Formula & Symmetry & System & Theory & Result & lab value \\
\hline
monoclinic C$_{16}$H$_{28}$CuN$_2$O$_2$ & #15 & - & r2SCAN+D3(BJ) & maximum spin magnetic moment on a single atom 0.614 Bohr magnetons & - \\
tetragonal Hf$_3$ZrFe$_4$ & #123 & - & PET-OMat-S (machine-learned potential) & min. optical phonon freq. at Γ (imag. as negative) 54.05 1/cm & - \\
monoclinic Zr$_6$CN$_5$ & #12 & - & DFT (r2SCAN) & DOS near E$_F$ (about ±0.4 eV) 0.276 states/eV per atom & - \\
cubic SrTiO3 & Pm-3m & - & DFT (PBEsol) & average ε$_∞$ 6.308; isotropically averaged refractive index n(λ → ∞) 2.511; birefringence n$_∥$ − n$_⊥$ relative to the optic axis 0.000 & electronic permittivity 5.2 (perovskite), refractive index 2.409 (single crystal, at 589 nm, Verneuil boule); SrTiO3 (phase not stated): size of the birefringence 0.0024 (single crystal, fully 18O-substituted, approximate low-temperature maximum, under 1.40 kV/cm along [110], rotating analyzer) \\
rhombohedral Ge$_3$Sn$_4$C$_3$ & #160 & - & PET-MAD-S 1.6 (machine-learned potential) & cell volume per atom 19.3 A^3/atom & - \\
CdSn5Te6 & C2/m & +3% biaxial strain in the (001) plane & DFT (r2SCAN) & E$_{strain}$ 10.76 meV atom⁻¹; average in-plane normal stress (+ tensile, − compressive) 1.802 GPa & - \\
tetragonal SnCdTeSe & #123 & - & LAK & DOS near E$_F$ (about ±0.2 eV) 0.149 states/eV per atom & - \\
HfSn3Se8 & - & sheet & DFT (PBEsol) & work function 5.79 eV & - \\
Ni2In-type MnNiSi & - & at 1.5 GPa & DFT (LDA) & cell volume per atom 10.6 A^3/atom & - \\
SrPbH2O2ClBr & P3m1 & +1.6% uniaxial strain along [11-20] & B1WC & computed E$_{gap}$ 4.07 eV & - \\
tetragonal Hf$_3$ZrO$_8$ & #121 & +2% biaxial strain in the (001) plane, other dimensions held & DFT (r2SCAN) & mean nearest-neighbor separation 2.078 Å; distance from zirconium to the closest atom in its first coordination shell 2.092 Å; longest Zr–neighbour distance in the first coordination sphere 2.092 Å & - \\
Mg3Pd4Sn2 & P-3m1 & - & DFT (PBEsol) & DOS near E$_F$ (about ±0.2 eV) 0.299 states/eV per atom & - \\